Relaxed structures from a DFT study of interstitial H near the interface of HfO2 on GaN(0001)

They can include metastable forms and reference structures, such as a clean host or a free molecule. Learned potentials proposed many of the starting structures, and made any amorphous part.

A periodic cell (Ga75H5Hf36N75O73, net moment 1 μB), relaxed in r2SCAN:
264
Lattice="11.4785 0 0 -0.4415 11.47 0 0.3635 -0.1144 23.3649" pbc="T T T"
N 8.905 2.623 0.02
N 5.763 3.424 0.048
N 6.713 0.439 0.066
N 0.569 1.636 0.108
N 2.547 4.02 0.125
N 10.93 4.753 0.124
N 4.865 6.417 0.116
N 10.255 7.89 0.078
N 0.982 10.284 0.096
N 1.837 7.063 0.19
N 7 8.651 0.196
N 4.154 9.366 0.201
N 3.645 1.012 0.305
N 7.997 5.66 0.251
N 9.323 10.952 0.296
Ga 4.354 4.599 0.735
Ga 0.547 8.461 0.722
Ga 8.819 9.098 0.713
Ga 8.476 0.868 0.781
Ga 5.379 1.657 0.839
Ga 10.687 2.937 0.772
Ga 7.535 3.811 0.776
Ga 1.225 5.294 0.816
Ga 9.813 6.135 0.835
Ga 5.838 10.1 0.845
Ga 2.785 10.623 0.753
Ga 2.231 2.236 0.887
Ga 3.543 7.635 0.937
Ga 6.628 6.877 0.955
Ga -0.346 11.429 0.958
N 8.46 0.773 2.74
N 7.565 3.825 2.743
N 4.433 4.586 2.72
N 0.504 8.408 2.713
N 8.878 9.146 2.711
N 2.725 10.681 2.741
N 5.367 1.552 2.772
N 2.259 2.266 2.815
N 10.664 3.01 2.755
N 1.339 5.328 2.769
N 9.764 6.114 2.78
N 3.572 7.633 2.846
N 5.818 9.984 2.791
N 6.655 6.864 2.851
N -0.381 11.435 2.855
Ga 6.702 0.285 3.422
Ga 3.602 0.99 3.406
Ga 8.895 2.545 3.409
Ga 5.787 3.341 3.396
Ga 2.684 4.067 3.409
Ga 11.069 4.804 3.417
Ga 8.01 5.593 3.44
Ga 4.883 6.339 3.45
Ga 1.783 7.114 3.419
Ga 10.216 7.905 3.393
Ga 7.128 8.675 3.417
Ga 4.05 9.434 3.419
Ga 0.973 10.156 3.423
Ga 9.306 10.921 3.405
Ga 0.492 1.763 3.458
N 6.698 0.234 5.367
N 3.599 0.982 5.358
N 0.495 1.756 5.4
N 8.896 2.522 5.373
N 5.799 3.301 5.351
N 2.701 4.054 5.368
N 11.087 4.809 5.38
N 8.008 5.584 5.39
N 4.908 6.342 5.39
N 1.809 7.102 5.379
N 10.213 7.877 5.361
N 7.129 8.639 5.372
N 4.043 9.398 5.372
N 0.95 10.153 5.378
N 9.325 10.918 5.36
Ga 8.462 0.729 6.011
Ga 5.368 1.505 5.98
Ga 2.273 2.259 5.997
Ga 10.656 3.035 6.042
Ga 7.567 3.795 6.007
Ga 4.468 4.56 6.009
Ga 1.373 5.318 6.028
Ga 9.778 6.095 6.023
Ga 6.675 6.861 6.026
Ga 3.579 7.616 6.016
Ga 0.49 8.373 6.031
Ga 8.89 9.141 6.029
Ga 5.808 9.912 6.006
Ga 2.718 10.666 6.005
Ga 11.092 11.429 6.001
N 5.383 1.474 7.925
N 2.281 2.239 7.949
N 8.47 0.699 7.968
N 10.672 3.028 8.019
N 7.573 3.776 7.965
N 4.479 4.545 7.955
N 1.385 5.303 8.001
N 9.778 6.078 7.989
N 6.67 6.848 7.992
N 3.582 7.596 7.98
N 0.484 8.355 7.995
N 8.892 9.131 7.992
N 5.805 9.887 7.957
N 2.717 10.646 7.955
N 11.096 11.429 7.959
Ga 6.695 0.191 8.582
Ga 3.622 0.964 8.55
Ga 0.528 1.725 8.605
Ga 8.891 2.482 8.581
Ga 5.792 3.255 8.562
Ga 2.728 4.015 8.589
Ga 8.006 5.572 8.596
Ga 4.9 6.319 8.629
Ga 1.823 7.091 8.629
Ga 7.126 8.636 8.645
Ga 4.048 9.377 8.603
Ga 0.94 10.154 8.576
Ga 9.356 10.901 8.644
Ga 11.099 4.827 8.667
Ga 10.191 7.854 8.664
N 6.713 0.16 10.532
N 3.659 0.938 10.485
N 5.792 3.225 10.501
N 2.767 3.966 10.54
N 0.937 10.153 10.521
N 0.556 1.721 10.592
N 8.893 2.449 10.556
N 7.989 5.553 10.551
N 4.877 6.298 10.609
N 1.812 7.078 10.617
N 10.179 7.839 10.636
N 7.121 8.637 10.606
N 4.047 9.367 10.563
N 9.385 10.893 10.618
N 11.114 4.832 10.695
Ga 7.544 3.749 11.035
Ga 2.369 2.184 11.133
Ga 10.669 3.002 11.073
Ga 6.67 6.849 11.147
Ga 0.468 8.393 11.124
Ga 2.713 10.647 11.093
Ga 8.454 0.637 11.155
Ga 5.416 1.445 11.155
Ga 4.505 4.484 11.237
Ga 1.493 5.236 11.203
Ga 3.578 7.615 11.226
Ga 9.7 6.08 11.343
Ga 5.782 9.9 11.267
Ga 11.141 11.406 11.268
Ga 8.878 9.125 11.364
O 10.564 2.78 12.937
O 7.5 3.632 12.899
H 8.847 9.226 12.919
O 2.578 10.816 12.917
O 5.472 1.188 12.98
O 2.522 2.024 13.03
O 2.22 5.283 12.958
O 6.439 6.826 13.003
O 0.623 8.554 13.009
O 8.33 0.57 13.085
O 4.815 4.178 13.079
O 9.192 6.181 13.134
O 3.433 7.869 13.123
O 5.691 9.887 13.146
O 0.384 0.036 13.157
Hf 8.779 2.419 13.903
Hf 1.59 6.965 13.864
Hf 0.669 1.96 13.961
Hf 3.95 0.767 14.064
Hf 6.548 5.065 14.098
Hf 5.194 8.006 14.206
Hf 1.159 10.094 14.306
Hf 6.889 11.043 14.584
Hf 3.582 4.36 14.681
O 11.449 5.93 14.671
O 4.816 6.083 14.712
O 1.551 3.544 14.881
Hf 9.455 6.094 15.05
O 6.867 8.949 15.034
O 8.795 4.084 15.059
O 10.335 1.858 15.338
O 2.842 10.65 15.339
O 2.455 5.965 15.446
O 5.564 0.277 15.527
O 1.361 0.937 15.546
O 7.656 1.671 15.498
O 3.897 2.308 15.525
O 1.452 8.254 15.496
O 5.752 4.032 15.748
O 7.437 6.198 15.66
O 11.231 10.064 15.746
O 8.587 10.746 15.831
O 4.252 8.435 16.114
Hf 0.763 4.827 16.256
O 9.697 7.813 16.317
Hf 8.01 9.043 16.646
Hf 11.096 0.305 16.67
Hf 5.95 2.131 16.697
O 10.14 5.014 16.842
Hf 9.36 3.039 16.895
Hf 4.171 10.4 16.865
Hf 2.93 7.165 17.024
Hf 2.44 2.117 17.123
O 2.62 4.229 17.087
Hf 0.018 8.573 17.172
O 6.267 10.122 17.173
O 0.21 3.162 17.262
O 4.596 5.895 17.34
Hf 6.581 5.397 17.395
O 7.471 3.437 17.509
O 0.699 6.494 17.483
O 3.567 0.456 17.808
H 5.772 7.957 17.935
O 2.016 8.901 17.906
O 1.03 0.936 18.039
O 9.882 1.405 18.021
O 6.638 7.53 17.981
O 10.616 10.213 18.12
O 4.341 2.735 18.213
O 6.137 0.883 18.343
O 8.391 6.043 18.552
Hf 10.355 5.813 18.733
O 8.215 9.493 18.704
Hf 3.741 4.67 18.81
O 4.463 9.758 18.841
O 2.966 6.656 19.073
O 10.644 7.776 19.109
Hf 11.526 2.309 19.218
Hf 6.418 10.546 19.177
O 5.798 4.796 19.254
O 1.953 3.24 19.352
O 10.139 3.877 19.395
Hf 4.362 1.057 19.686
Hf 2.849 8.932 19.752
Hf 7.894 7.591 19.85
Hf 9.71 10.484 19.908
O 8.395 0.156 20.393
O 11.35 0.622 20.408
O 6.463 8.916 20.487
O 2.486 10.742 20.453
O 5.567 2.452 20.747
O 5.777 0.013 20.762
O 9.883 6.018 20.905
O 1.435 7.97 20.942
O 3.817 4.695 20.963
O 9.096 8.747 21.003
O 2.834 1.6 21.135
O 1.195 5.293 21.083
O 4.048 7.913 21.067
O 7.948 3.464 21.18
Hf 6.105 4.371 21.182
O 6.862 6.427 21.187
O 11.237 9.863 21.155
O 11.531 2.926 21.254
Hf 10.919 7.834 21.3
Hf 7.159 1.326 21.495
Hf 2.012 3.445 21.492
Hf 2.678 6.464 21.524
Hf 1.452 -0.03 21.606
Hf 9.94 4.043 21.587
Hf 5.743 8.043 22.125
H 8.227 5.793 22.63
H 9.763 10.861 22.646
H 3.986 0.999 22.655

A periodic cell (Ga75H5Hf36N75O73, net moment 1 μB), relaxed in r2SCAN:
264
Lattice="11.4785 0 0 -0.4415 11.47 0 0.3635 -0.1144 23.3649" pbc="T T T"
N 6.714 0.413 0.065
N 8.954 2.592 0.054
N 5.785 3.357 0.057
N 2.57 3.961 0.096
N 10.984 4.715 0.122
N 4.906 6.373 0.09
N 1.832 7.014 0.088
N 10.246 7.866 0.086
N 0.994 10.243 0.088
N 0.568 1.565 0.161
N 6.999 8.624 0.18
N 4.163 9.325 0.203
N 8.019 5.62 0.253
N 9.324 10.915 0.315
N 3.674 0.958 0.365
Ga 4.375 4.54 0.711
Ga 0.556 8.42 0.693
Ga 8.817 9.073 0.731
Ga 8.482 0.838 0.775
Ga 10.737 2.898 0.809
Ga 7.551 3.771 0.777
Ga 1.265 5.255 0.782
Ga 9.844 6.096 0.821
Ga 5.837 10.079 0.837
Ga 2.792 10.58 0.769
Ga 5.394 1.612 0.878
Ga 2.244 2.182 0.886
Ga 3.523 7.588 0.894
Ga 6.666 6.839 0.963
Ga -0.342 11.369 0.986
N 8.468 0.755 2.739
N 7.578 3.807 2.743
N 4.447 4.566 2.7
N 1.359 5.31 2.742
N 0.514 8.382 2.691
N 8.88 9.127 2.718
N 5.38 1.532 2.802
N 2.268 2.247 2.817
N 10.68 2.993 2.773
N 9.78 6.092 2.768
N 3.575 7.607 2.808
N 5.826 9.966 2.784
N 2.728 10.654 2.752
N 6.667 6.848 2.85
N -0.375 11.404 2.877
Ga 6.715 0.264 3.429
Ga 3.608 0.969 3.408
Ga 8.904 2.526 3.408
Ga 5.799 3.327 3.396
Ga 2.696 4.05 3.396
Ga 11.088 4.791 3.408
Ga 8.027 5.575 3.434
Ga 4.887 6.321 3.43
Ga 1.791 7.093 3.402
Ga 10.225 7.885 3.382
Ga 7.131 8.661 3.42
Ga 4.057 9.409 3.406
Ga 0.981 10.127 3.428
Ga 9.307 10.906 3.413
Ga 0.505 1.739 3.462
N 5.806 3.304 5.348
N 6.704 0.231 5.37
N 3.602 0.981 5.357
N 0.499 1.753 5.4
N 8.901 2.519 5.37
N 2.706 4.057 5.355
N 11.093 4.809 5.37
N 8.015 5.585 5.381
N 4.91 6.346 5.372
N 1.812 7.104 5.362
N 10.217 7.879 5.351
N 7.132 8.642 5.37
N 4.047 9.397 5.36
N 0.953 10.15 5.38
N 9.325 10.919 5.366
Ga 8.464 0.732 6.019
Ga 5.372 1.505 5.971
Ga 2.276 2.263 5.985
Ga 10.66 3.035 6.036
Ga 7.577 3.797 5.999
Ga 4.474 4.565 5.993
Ga 1.377 5.323 6.011
Ga 9.783 6.099 6.015
Ga 6.679 6.863 6.012
Ga 3.58 7.62 6.002
Ga 0.492 8.373 6.024
Ga 8.893 9.143 6.027
Ga 5.808 9.914 6.006
Ga 2.721 10.667 6
Ga 11.094 11.429 6.002
N 5.383 1.49 7.913
N 2.278 2.266 7.933
N 4.485 4.568 7.938
N 2.714 10.673 7.95
N 11.534 -0.02 7.958
N 8.466 0.719 7.974
N 10.669 3.042 8.011
N 7.584 3.794 7.953
N 1.378 5.329 7.981
N 9.775 6.099 7.981
N 6.674 6.872 7.974
N 3.575 7.623 7.967
N 0.482 8.378 7.985
N 8.891 9.152 7.987
N 5.801 9.909 7.956
Ga 3.617 0.998 8.54
Ga 5.805 3.271 8.534
Ga 6.689 0.214 8.59
Ga 0.53 1.747 8.602
Ga 8.892 2.5 8.589
Ga 2.725 4.046 8.553
Ga 11.092 4.842 8.646
Ga 8.001 5.591 8.587
Ga 4.903 6.352 8.597
Ga 1.815 7.116 8.615
Ga 7.125 8.661 8.639
Ga 4.042 9.406 8.598
Ga 0.937 10.178 8.571
Ga 9.352 10.923 8.647
Ga 10.191 7.877 8.656
N 6.697 0.201 10.541
N 3.642 1.007 10.468
N 5.811 3.253 10.464
N 2.761 4.037 10.496
N 7.975 5.586 10.542
N 0.929 10.194 10.511
N 0.563 1.761 10.586
N 8.891 2.479 10.568
N 4.876 6.356 10.569
N 1.794 7.115 10.609
N 10.177 7.877 10.623
N 7.113 8.682 10.598
N 4.028 9.416 10.559
N 9.375 10.93 10.618
N 11.099 4.856 10.668
Ga 7.546 3.781 11.05
Ga 2.369 2.267 11.131
Ga 10.671 3.028 11.082
Ga 4.526 4.528 11.12
Ga 1.462 5.277 11.15
Ga 6.665 6.896 11.138
Ga 0.459 8.445 11.129
Ga 2.702 10.716 11.08
Ga 8.439 0.666 11.174
Ga 5.395 1.492 11.162
Ga 3.563 7.657 11.192
Ga 11.574 -0.023 11.263
Ga 9.696 6.115 11.312
Ga 5.767 9.942 11.273
Ga 8.872 9.159 11.361
O 10.593 2.808 12.944
O 7.508 3.674 12.925
H 8.842 9.25 12.914
O 2.495 11.033 12.867
O 5.369 1.29 12.971
O 2.513 2.39 13.035
O 4.823 4.235 12.953
O 2.08 5.265 12.968
O 6.407 6.917 12.989
O 0.618 8.64 13.011
O 0.327 0.092 13.146
O 8.305 0.607 13.107
O 9.212 6.218 13.09
O 3.382 7.881 13.089
O 5.627 9.94 13.142
Hf 8.806 2.473 13.902
Hf 1.54 7.054 13.883
Hf 0.701 1.946 13.986
Hf 6.464 5.125 14.071
Hf 3.911 0.835 14.155
Hf 5.138 8.052 14.176
Hf 3.372 4.365 14.344
Hf 1.217 10.208 14.329
O 4.711 6.047 14.616
Hf 6.867 11.092 14.63
O 11.44 5.992 14.683
Hf 9.431 6.186 15.018
O 6.82 9.008 14.979
O 8.94 4.108 15.068
O 1.875 0.824 15.17
O 1.489 3.418 15.222
O 3.068 10.451 15.169
O 10.455 1.859 15.387
O 2.419 5.929 15.441
O 5.543 0.395 15.544
O 7.729 1.702 15.506
O 3.99 2.545 15.458
O 1.442 8.279 15.49
O 7.437 6.338 15.588
O 6.032 4.118 15.764
O 11.321 10.174 15.802
O 8.549 10.734 15.879
O 4.301 8.39 16.116
O 9.69 7.954 16.233
Hf 0.705 4.965 16.328
Hf 10.709 0.195 16.672
Hf 5.995 2.248 16.652
Hf 7.834 8.86 16.655
Hf 4.171 10.395 16.847
Hf 9.376 3.157 16.916
O 10.007 5.26 16.855
Hf 2.521 2.226 17.033
Hf 2.989 7.154 16.999
O 6.233 10.208 17.104
Hf -0.013 8.604 17.161
O 4.659 5.877 17.305
O 2.424 4.359 17.384
Hf 6.688 5.457 17.407
O 0.706 6.61 17.548
O 0.846 1.212 17.556
O 7.538 3.458 17.569
O 11.406 3.633 17.649
O 3.564 0.52 17.716
O 2.069 8.944 17.847
O 6.92 7.506 17.933
O 9.806 1.441 18.055
O 4.432 2.854 18.087
O 10.645 10.206 18.204
O 6.139 0.981 18.325
O 8.185 9.616 18.665
Hf 3.837 4.752 18.792
O 8.454 5.757 18.791
O 4.469 9.785 18.845
Hf 10.454 5.597 18.867
O 3.084 6.758 19.064
O 10.326 7.643 19.131
Hf 6.408 10.716 19.092
Hf 11.541 2.259 19.201
O 5.877 4.867 19.245
O 2.193 2.654 19.322
Hf 4.269 1.218 19.629
O 10.069 3.709 19.645
Hf 8.02 7.527 19.674
Hf 2.816 8.982 19.708
H 5.558 8.572 19.811
Hf 9.633 10.497 19.95
O 11.372 0.587 20.343
O 6.345 8.848 20.323
O 2.328 10.775 20.33
O 8.337 0.193 20.422
O 1.378 5.119 20.631
O 5.696 0.085 20.697
O 5.517 2.537 20.692
O 1.32 7.913 20.798
O 3.904 4.737 20.951
O 8.988 8.773 21.017
O 10.065 5.904 21.063
O 4.022 7.957 21.096
Hf 6.166 4.435 21.156
O 6.928 6.47 21.154
O 11.155 9.876 21.231
O 0.223 2.88 21.283
O 7.922 3.421 21.254
Hf 10.813 7.857 21.313
O 2.956 1.501 21.367
Hf 2.162 3.368 21.433
Hf 2.623 6.464 21.357
Hf 7.061 1.368 21.506
Hf 1.425 -0.028 21.637
Hf 9.991 3.919 21.679
Hf 5.763 7.947 22.175
H 8.276 5.753 22.629
H 3.996 0.945 22.712
H 9.789 10.8 22.668

A periodic cell (Ga75H5Hf36N75O73, charge -1), relaxed in r2SCAN:
264
Lattice="11.4785 0 0 -0.4415 11.47 0 0.3635 -0.1144 23.3649" pbc="T T T"
N 6.705 0.41 0.105
N 8.933 2.594 0.096
N 5.772 3.367 0.11
N 2.56 3.97 0.127
N 1.826 7.024 0.15
N 10.24 7.871 0.088
N 0.986 10.25 0.115
N 0.558 1.585 0.183
N 10.973 4.714 0.165
N 4.871 6.376 0.166
N 6.992 8.628 0.219
N 4.153 9.338 0.23
N 8.006 5.627 0.279
N 9.317 10.921 0.332
N 3.655 0.974 0.359
Ga 4.362 4.564 0.733
Ga 0.542 8.424 0.69
Ga 8.81 9.067 0.718
Ga 8.472 0.837 0.793
Ga 10.72 2.906 0.819
Ga 7.538 3.784 0.796
Ga 1.255 5.26 0.804
Ga 9.831 6.107 0.817
Ga 5.827 10.065 0.847
Ga 2.789 10.587 0.761
Ga 5.378 1.619 0.884
Ga 2.234 2.199 0.894
Ga 3.545 7.604 0.9
Ga 6.619 6.848 0.951
Ga -0.346 11.38 0.983
N 4.438 4.565 2.736
N 0.506 8.386 2.705
N 8.878 9.128 2.725
N 8.463 0.755 2.761
N 5.371 1.532 2.815
N 2.263 2.249 2.834
N 10.672 2.994 2.795
N 7.571 3.809 2.769
N 1.353 5.311 2.77
N 9.772 6.096 2.78
N 3.569 7.615 2.833
N 5.821 9.967 2.807
N 2.724 10.662 2.76
N 6.661 6.848 2.858
N -0.38 11.408 2.883
Ga 6.706 0.264 3.432
Ga 3.601 0.97 3.412
Ga 8.898 2.528 3.416
Ga 5.791 3.328 3.402
Ga 2.69 4.051 3.408
Ga 11.079 4.795 3.41
Ga 8.018 5.583 3.434
Ga 4.881 6.327 3.433
Ga 1.789 7.099 3.402
Ga 10.221 7.888 3.381
Ga 7.127 8.657 3.412
Ga 4.051 9.412 3.406
Ga 0.977 10.13 3.421
Ga 9.304 10.903 3.41
Ga 0.499 1.74 3.463
N 6.702 0.232 5.376
N 3.602 0.98 5.363
N 0.497 1.752 5.404
N 8.899 2.521 5.381
N 5.803 3.303 5.357
N 2.704 4.055 5.369
N 11.09 4.81 5.377
N 8.013 5.586 5.387
N 4.909 6.345 5.382
N 1.81 7.102 5.368
N 10.216 7.876 5.355
N 7.131 8.64 5.372
N 4.046 9.396 5.366
N 0.953 10.147 5.378
N 9.324 10.916 5.366
Ga 8.464 0.73 6.014
Ga 5.372 1.506 5.975
Ga 2.277 2.259 5.986
Ga 10.661 3.036 6.035
Ga 7.572 3.798 6.002
Ga 4.473 4.564 6
Ga 1.375 5.324 6.013
Ga 9.781 6.097 6.016
Ga 6.677 6.862 6.012
Ga 3.579 7.619 6.002
Ga 0.493 8.37 6.022
Ga 8.893 9.139 6.022
Ga 5.808 9.912 6.001
Ga 2.721 10.664 5.999
Ga 11.095 11.425 5.993
N 11.54 -0.031 7.943
N 5.387 1.49 7.914
N 2.286 2.256 7.928
N 4.487 4.561 7.943
N 5.806 9.904 7.949
N 2.719 10.664 7.945
N 8.472 0.716 7.965
N 10.677 3.042 8.006
N 7.581 3.793 7.953
N 1.383 5.324 7.979
N 9.779 6.093 7.979
N 6.676 6.867 7.973
N 3.579 7.616 7.962
N 0.489 8.368 7.979
N 8.897 9.145 7.979
Ga 3.625 0.986 8.54
Ga 6.694 0.21 8.582
Ga 0.537 1.735 8.588
Ga 8.895 2.501 8.577
Ga 5.805 3.268 8.553
Ga 2.724 4.036 8.556
Ga 8.004 5.588 8.59
Ga 4.904 6.346 8.603
Ga 1.823 7.108 8.624
Ga 7.13 8.656 8.632
Ga 4.048 9.396 8.595
Ga 0.941 10.167 8.566
Ga 9.359 10.918 8.636
Ga 11.102 4.843 8.652
Ga 10.199 7.872 8.654
N 6.708 0.199 10.523
N 3.659 0.982 10.462
N 0.572 1.743 10.55
N 8.899 2.484 10.54
N 5.811 3.252 10.484
N 2.755 4.012 10.487
N 7.982 5.583 10.538
N 4.043 9.403 10.546
N 0.936 10.177 10.497
N 4.88 6.347 10.563
N 1.81 7.104 10.601
N 10.189 7.872 10.61
N 7.124 8.676 10.582
N 9.384 10.925 10.593
N 11.113 4.855 10.66
Ga 10.689 3.018 11.05
Ga 8.455 0.671 11.145
Ga 2.376 2.236 11.12
Ga 7.556 3.779 11.057
Ga 4.5 4.527 11.143
Ga 6.668 6.894 11.138
Ga 0.474 8.429 11.137
Ga 2.708 10.692 11.076
Ga 5.406 1.48 11.174
Ga 1.485 5.263 11.19
Ga 3.577 7.649 11.216
Ga 11.584 -0.036 11.26
Ga 9.704 6.114 11.316
Ga 8.885 9.155 11.348
Ga 5.78 9.937 11.257
O 10.64 2.767 12.885
O 7.565 3.691 12.929
H 8.86 9.256 12.895
O 2.519 10.937 12.866
O 8.332 0.632 13.049
O 5.417 1.237 12.983
O 2.543 2.231 12.998
O 4.761 4.26 12.951
O 2.114 5.262 12.965
O 6.411 6.933 12.973
O 0.632 8.585 13.004
O 0.341 0.055 13.115
O 9.231 6.255 13.081
O 3.427 7.899 13.091
O 5.667 9.951 13.12
Hf 8.875 2.473 13.893
Hf 1.585 7.002 13.884
Hf 0.737 1.937 13.967
Hf 6.469 5.125 14.04
Hf 3.904 0.786 14.123
Hf 5.175 8.083 14.218
Hf 1.221 10.156 14.348
Hf 6.859 11.144 14.549
Hf 3.577 4.347 14.576
O 11.455 5.978 14.683
O 4.765 6.136 14.652
O 9.199 4.082 15.021
Hf 9.437 6.212 15.025
O 6.895 9.059 14.988
O 1.767 0.753 15.201
O 1.537 3.416 15.16
O 3.076 10.477 15.192
O 10.502 1.862 15.344
O 2.462 5.923 15.436
O 5.581 0.395 15.531
O 7.728 1.787 15.471
O 3.899 2.367 15.501
O 5.646 3.967 15.482
O 1.495 8.277 15.481
O 7.447 6.027 15.552
O 8.608 10.93 15.746
O 11.322 10.129 15.805
O 9.755 7.986 16.124
O 4.315 8.416 16.146
Hf 0.71 4.931 16.297
Hf 10.836 0.255 16.629
Hf 5.965 2.265 16.645
Hf 8.045 9.146 16.614
Hf 9.34 3.176 16.881
O 9.93 5.328 16.919
Hf 4.223 10.415 16.862
Hf 2.973 7.152 17.016
Hf 2.523 2.181 17.064
O 6.272 10.222 17.141
Hf 0.018 8.569 17.183
O 2.486 4.31 17.28
O 4.654 5.857 17.333
O 7.441 3.592 17.387
O 0.79 6.582 17.457
O 0.865 1.195 17.641
O 11.367 3.61 17.58
Hf 6.669 5.642 17.594
O 7.359 7.562 17.563
O 3.526 0.475 17.76
O 2.049 8.911 17.887
O 9.797 1.463 17.988
O 4.369 2.783 18.109
O 10.568 10.198 18.153
O 6.108 0.963 18.353
O 8.169 9.668 18.692
Hf 3.803 4.695 18.814
O 4.443 9.846 18.849
Hf 10.346 5.636 18.885
O 8.372 5.782 18.98
O 3.051 6.708 19.077
H 6.107 6.803 19.115
O 10.546 7.649 19.073
Hf 11.498 2.299 19.206
Hf 6.38 10.638 19.169
O 2.066 2.877 19.349
O 5.824 4.615 19.258
O 10.02 3.716 19.63
Hf 7.754 7.646 19.594
Hf 4.33 1.12 19.655
Hf 2.874 8.928 19.727
Hf 9.636 10.501 19.951
O 11.42 0.576 20.291
O 2.374 10.712 20.399
O 8.367 0.212 20.46
O 6.413 8.981 20.467
O 5.711 0.05 20.76
O 5.49 2.468 20.792
O 1.304 5.158 20.803
O 1.352 7.938 20.863
O 9.027 8.716 20.934
O 3.864 4.721 20.969
O 10.097 5.887 21.101
O 4.006 7.92 21.134
Hf 6.13 4.41 21.169
O 2.898 1.507 21.297
O 11.622 2.859 21.302
O 7.908 3.399 21.283
O 6.866 6.425 21.279
Hf 10.811 7.835 21.264
O 11.136 9.883 21.261
Hf 2.091 3.375 21.446
Hf 2.614 6.46 21.434
Hf 7.077 1.353 21.538
Hf 1.434 -0.054 21.615
Hf 9.952 3.932 21.675
Hf 5.795 8.001 22.058
H 3.983 0.969 22.706
H 8.234 5.755 22.655
H 9.786 10.808 22.685
